AgHgSI (P212121) / GW (G0W0 from PBE) / calculated Eg: 2.55 eV
orthorhombic MgGeN2 (Pna21), In substituting for Ge, 1 in 8 / MVS / total spin magnetic moment of the cell: 0.928 Bohr magnetons / maximum atom-resolved spin moment: 0.149 Bohr magnetons
HfNbSn (001) surface (I4/mmm), 7.6 Å film / HSE (remark: doubtful: it includes the strain energy of another functional's geometry) / γ_surf: 1.22 J/m²
Ca2Rh3Pt (R-3m), Sr_Ca center, 1 in 8 / optB88-vdW (remark: doubtful: it includes the strain energy of another functional's geometry) / energy of substitution: 0.49 eV
Y3CuSnSeS6 (P1), middle pair / DD-r2SCANH+SOC / calculated widest gap in the density of states around EF: 2.744 eV / calculated energy of the lowest unoccupied state relative to the highest occupied state: 2.744 eV
Ag4In5 (C2/m) / GGA-PBEsol / bulk elastic modulus: 64 GPa
3R-copper aluminum oxide (11-20) surface, 8.5 Å film / r2SCAN+D3(BJ) / CBM depth below vacuum: 2.72 eV
Cs2ReFBr5 (100) surface (I4mm), 3.7 Å film / r2SCAN+D3(BJ) (remark: not the ground state) / E_vac − E_VBM: 5.69 eV
MgYAu2Zn2 (11-20) surface (P-3m1), 4.4 Å film / r²SCAN / γ_surf: 1.15 J/m²
SrCa3Zn2 (P4/mmm) / GGA-PBEsol / lowest optical phonon frequency at Γ (imaginary shown as negative): 48.46 cm-1
FeIr3Ga2 (101) surface (P4/mmm), 8.5 Å film / r²SCAN / magnetic moment: 0.71 μB/atom
HfTa2Nb3N6 (P-6m2) / PBEsol+DMFT / largest long-lived d-shell local moment in the paramagnetic state: 0.057 Bohr magnetons / largest instantaneous d-electron local moment: 1.569 Bohr magnetons